At the r2SCAN level, Ag2CdSiSe3S (Cm) shows a V/N of 24.8 A^3/atom.
At the HSE06 level, HgTeO4 (P2/c) shows a static dielectric constant of 7.8.
According to r2SCAN, the (02-27) facet of Ba3Lu4O9 (R32) has an E_surf of 1.06 J/m^2.
According to HSE06, Hg2CdO2(SO4) (P-1) has a computed smallest direct gap of 3.27 eV.
At the r²SCAN+U with independent particles and HSE06's gap, at 589 nm level, BiMnAlO5 (Pbam) (gap: HSE06, wavelength: 589, thickness: 500) shows a refractive index n at 589 nm (below the direct band gap) of 2.50 and an optical birefringence at λ = 589 nm (provided ħω is below the direct bandgap) of 0.105.
According to r2SCAN, Hf4CN3 (R-3m) has a phonon-limited resistivity at 300 K along the most conductive direction (r2SCAN) of 14.82 μΩ·cm.
According to r2SCAN, Lu3TaO7 (C2221) has an incompressibility of 160 GPa.
According to r2SCAN, Ru3Os (P63/mmc) has an E_form of -0.01 eV/atom.